At the DFT-r2SCAN level, an O atom (bonded to 1 In, 1 Ga and 2 Zn; 3.75 Å from the defect) at interstitial H (charge +1; as a hydroxyl; nearest metals Zn at 2.3 Å, Ga at 2.5 Å, In at 2.6 Å, Zn at 2.8 Å and In at 2.9 Å) in low-density a-InGaZnO4 model with ρ = 5.53 g·cm⁻³ (remark: not checked against measurements; a learned potential made the glass; without the cell's charged background, about 0.2 eV higher per unit of positive charge; with the core hole its sign may differ) shows an initial-state O 1s binding-energy shift (relative to its element's mean in the defect-free film) of 0.26 eV and an initial-state O 1s binding-energy shift (relative to the same atom without the defect) of 0.00 eV.

At the DFT-r2SCAN level, an O atom (bonded to 1 In and 3 Zn; 3.79 Å from the defect) at interstitial H (charge -1; as H on metal; nearest metals Zn at 1.6 Å, Zn at 1.7 Å, In at 2.7 Å, In at 3.4 Å and Ga at 3.6 Å) in amorphous In-Ga-Zn oxide (In:Ga:Zn = 5:1:6) (remark: not checked against measurements; a learned potential made the glass; usually not the lowest form at this charge; includes a lasting rearrangement of the glass; without the cell's charged background, about 0.2 eV higher per unit of positive charge; with the core hole its sign may differ) shows an initial-state O 1s binding-energy shift (relative to its element's mean in the defect-free film) of -0.26 eV and an initial-state O 1s binding-energy shift (relative to the same atom without the defect) of -0.35 eV.

According to DFT-r2SCAN, an O atom (bonded to 1 In, 1 Ga and 1 Zn; 3.08 Å from the defect) at an O vacancy holding one H (charge +1; as H on metal; the missing O was bonded to 1 In and 2 Ga; nearest metals Ga at 1.9 Å, Ga at 1.9 Å, In at 2.7 Å, Zn at 3.4 Å and In at 3.5 Å) in a-InGaZnO (In:Ga:Zn = 1:3:2) (remark: not checked against measurements; a learned potential made the glass; without the cell's charged background, about 0.2 eV higher per unit of positive charge; with the core hole its sign may differ) has an initial-state O 1s binding-energy shift (relative to its element's mean in the defect-free film) of 0.24 eV and an initial-state O 1s binding-energy shift (relative to the same atom without the defect) of 0.11 eV.

At the DFT-r2SCAN level, an O atom (bonded to 2 In and 1 Ga; 3.76 Å from the defect) at interstitial H (charge +1; as a hydroxyl; nearest metals Zn at 2.4 Å, Zn at 2.4 Å, In at 2.6 Å, Zn at 2.8 Å and Zn at 2.9 Å) in amorphous In-Ga-Zn oxide (In:Ga:Zn = 3:1:1) (remark: not checked against measurements; a learned potential made the glass; without the cell's charged background, about 0.2 eV higher per unit of positive charge; with the core hole its sign may differ) shows an initial-state O 1s binding-energy shift (relative to its element's mean in the defect-free film) of -0.12 eV and an initial-state O 1s binding-energy shift (relative to the same atom without the defect) of 0.03 eV.

At the DFT-r2SCAN level, an O atom (bonded to 2 In and 2 Zn; 3.97 Å from the defect) at interstitial H (charge +1; as a hydroxyl; nearest metals Zn at 2.2 Å, Zn at 2.5 Å, In at 2.6 Å, In at 2.8 Å and In at 2.8 Å) in amorphous In-Ga-Zn oxide (In:Ga:Zn = 1:1:2) (remark: not checked against measurements; a learned potential made the glass; without the cell's charged background, about 0.2 eV higher per unit of positive charge; with the core hole its sign may differ) shows an initial-state O 1s binding-energy shift (relative to its element's mean in the defect-free film) of 0.31 eV and an initial-state O 1s binding-energy shift (relative to the same atom without the defect) of 0.12 eV.

According to DFT-r2SCAN, an O atom (bonded to 2 In and 2 Zn; 3.26 Å from the defect) at an O vacancy holding one H (charge +1; as H on metal; the missing O was bonded to 1 In and 3 Zn; nearest metals Zn at 1.7 Å, Zn at 1.9 Å, In at 2.2 Å, Zn at 2.5 Å and Ga at 3.6 Å) in a-InGaZnO (In:Ga:Zn = 1:1:4) (remark: not checked against measurements; a learned potential made the glass; without the cell's charged background, about 0.2 eV higher per unit of positive charge; with the core hole its sign may differ) has an initial-state O 1s binding-energy shift (relative to its element's mean in the defect-free film) of 0.34 eV and an initial-state O 1s binding-energy shift (relative to the same atom without the defect) of 0.09 eV.

At the DFT-r2SCAN level, an O atom (bonded to 2 Ga and 1 Zn; 2.86 Å from the defect) at interstitial H (charge -1; as a hydroxyl; nearest metals Ga at 2.3 Å, Ga at 2.4 Å, Ga at 2.4 Å, Ga at 2.9 Å and Ga at 3.0 Å) in amorphous gallium-zinc oxide (5:1 Ga:Zn) (remark: not checked against measurements; a learned potential made the glass; metals trap two of the electrons, and in HSE06 such forms are almost never as stable as charge +1; without the cell's charged background, about 0.2 eV higher per unit of positive charge; with the core hole its sign may differ) shows an initial-state O 1s binding-energy shift (relative to its element's mean in the defect-free film) of -0.10 eV and an initial-state O 1s binding-energy shift (relative to the same atom without the defect) of -0.41 eV.

At the DFT-r2SCAN level, an O atom (bonded to 3 Ga; 3.17 Å from the defect) at interstitial H (charge -1; as a hydroxyl; nearest metals Ga at 2.4 Å, Ga at 2.5 Å, Ga at 2.5 Å, Ga at 2.6 Å and Ga at 2.7 Å) in amorphous-phase Ga2O3 (remark: not checked against measurements; a learned potential made the glass; metals trap two of the electrons, and in HSE06 such forms are almost never as stable as charge +1; includes a lasting rearrangement of the glass; without the cell's charged background, about 0.2 eV higher per unit of positive charge; with the core hole its sign may differ) shows an initial-state O 1s binding-energy shift (relative to its element's mean in the defect-free film) of -0.40 eV and an initial-state O 1s binding-energy shift (relative to the same atom without the defect) of -0.91 eV.

At the DFT-r2SCAN level, an O atom (bonded to 1 In, 1 Ga and 1 Zn; 2.62 Å from the defect) at an O vacancy holding two H (charge 0; as two H on metals; the missing O was bonded to 2 Ga and 1 Zn; nearest metals Ga at 1.9 Å, Zn at 1.9 Å, Ga at 2.2 Å, Ga at 2.8 Å and In at 3.6 Å) in a-InGaZnO (In:Ga:Zn = 2:1:1) (remark: not checked against measurements; a learned potential made the glass; includes a lasting rearrangement of the glass; with the core hole its sign may differ) shows an initial-state O 1s binding-energy shift (relative to its element's mean in the defect-free film) of -0.03 eV and an initial-state O 1s binding-energy shift (relative to the same atom without the defect) of 0.00 eV.

At the DFT-r2SCAN level, an O atom (bonded to 2 In, 1 Ga and 1 Zn; 2.82 Å from the defect) at an O vacancy (charge 0; the missing O was bonded to 1 In, 1 Ga and 1 Zn; nearest metals Ga at 1.5 Å, In at 1.7 Å, Zn at 2.3 Å, In at 3.2 Å and Zn at 3.4 Å) in a-InGaZnO (In:Ga:Zn = 4:2:3) (remark: not checked against measurements; a learned potential made the glass; with the core hole its sign may differ) shows an initial-state O 1s binding-energy shift (relative to its element's mean in the defect-free film) of 0.32 eV and an initial-state O 1s binding-energy shift (relative to the same atom without the defect) of -0.19 eV.

At the DFT-r2SCAN level, an O atom (bonded to 2 In and 2 Ga; to 1 In and 2 Ga without the defect; 3.95 Å from the defect) at interstitial H (charge +1; as a hydroxyl; nearest metals Ga at 2.3 Å, Zn at 2.5 Å, Zn at 2.9 Å, In at 3.0 Å and In at 3.1 Å) in amorphous In-Ga-Zn oxide (In:Ga:Zn = 2:2:1) (remark: not checked against measurements; a learned potential made the glass; without the cell's charged background, about 0.2 eV higher per unit of positive charge; with the core hole its sign may differ) shows an initial-state O 1s binding-energy shift (relative to its element's mean in the defect-free film) of 0.49 eV and an initial-state O 1s binding-energy shift (relative to the same atom without the defect) of 0.00 eV.